Computed values

Calculations on a neutral Hf vacancy (site 1 of 2) in Hf3TiN2 (Amm2) (24-atom cell, from the pure elements) with PET-OMAD-S (machine-learned potential) yield a formation energy of 3.13 eV. Calculations on the (100) Tl2Na3Br5 surface (C2/m) (6.3 Å thick) with DFT (PBEsol) yield an ionisation energy of 6.10 eV. With DFT (r2SCAN), we obtain for the (11-20) Y3C surface (R-3m) (3.5 Å thick) a surface energy per unit area of 1.06 J m⁻². Calculations on a neutral Ta-on-W antisite in Ta2WAl (P4/mmm) (32-atom cell) with DFT (r2SCAN) yield an electronic DOS in a window of about ±0.4 eV centered on the Fermi energy of 0.531 states/eV per atom. Calculations on MgHg2Te3 (Imm2) with DFT (PBEsol) yield a heat of formation of -0.36 eV per atom. With PBEsol+DMFT, we obtain for the (110) CoIr4 surface (I4/m) (12.6 Å thick) a computed band-gap energy of 0.00 eV. With r²SCAN+D3(BJ)-ATM, we obtain for the (010) Ga3In2P2Sb3 surface (Cm) (6.4 Å thick) a CBM depth below vacuum of 4.60 eV. With vdW-DF-cx, we obtain for the (110) Al2Rh3Mo surface (P4/mmm) (8.1 Å thick) (remark: doubtful: it includes the strain energy of another functional's geometry) a surface energy per unit area of 2.67 J m⁻².